Calculated properties

Calculations on trigonal TiMoSi₂C₄ (P3m1) with DFT-LDA (remark: doubtful: it includes the strain energy of another functional's geometry) yield an energy of formation of 0.1 eV/atom. With rev-vdW-DF2, we obtain for tetragonal ordered Ta₀.₅Nb₀.₅W₃ (P4/mmm) an energy of formation of -0.1 eV/atom. Calculations on orthorhombic Ca₂RuCoSn₄ (Amm2) with GGA-PBEsol yield an energy of formation of -0.4 eV/atom. With BLYP, we obtain for hexagonal LaPt₂Ga (P6₃/mmc) an energy of formation of -1.0 eV/atom. With GGA-PBEsol, we obtain for monoclinic Hf₃Pd₂Ni₂P₄ (Pm) an energy of formation of -1.0 eV/atom. Calculations on Fe5Ga (C2/m) (spins ferromagnetic) with GGA-PBEsol yield an energy of formation of -0.1 eV/atom. With GGA-PBEsol, we obtain for rhombohedral Ce₂Rh₃Al (R3̄m) an energy of formation of -0.8 eV/atom. With GGA-PBEsol, we obtain for rhombohedral MgCdMn₂Te₄ (R3m) (remark: not the ground state) an energy of formation of -0.2 eV/atom. With MACE-MPA-0 (machine-learned potential), we obtain for monoclinic Ag₅Au₃ (P2/m) an energy of formation of 0.0 eV/atom. With DFT-LDA, we obtain for cubic Ti₄Rh₄Sb₃As (P4̄3m) (remark: doubtful: it includes the strain energy of another functional's geometry) an energy of formation of -0.9 eV/atom. With GGA-PBEsol, we obtain for tetragonal Sr₂HfNbO₆ (P4/mmm) an energy of formation of -3.2 eV/atom. Calculations on monoclinic MoCu₃RuNi₃ (Cm) with vdW-DF (remark: doubtful: it includes the strain energy of another functional's geometry) yield an energy of formation of 0.2 eV/atom.